Computed values

According to DFT (r2SCAN), neutral interstitial Ag (Agᵢ) in Ag₅MgY₄ (space group P4/mmm, No. 123) (40-site supercell, all Δμ = 0 relative to the elemental phases) (remark: doubtful) has a formation energy of 1.67 eV. At the HLE17 level, an isolated sheet of Br₂ClCr (space group C2/m, No. 12) (1-layer) shows a largest on-site spin moment of 3.310 Bohr magnetons. At the DFT (LDA) level, Al replacing Ti (Al_{Ti}) in HfS₂Se₂Ti (space group P2/m, No. 10) (substituted fraction x = 1/4) (remark: doubtful: it includes the strain energy of another functional's geometry) shows a substitution energy E_sub of 1.78 eV. According to r2SCAN-L, the (110) surface of Mg2ScZn (space group P4mm) (13.3 Å film) has a work function of 3.55 eV.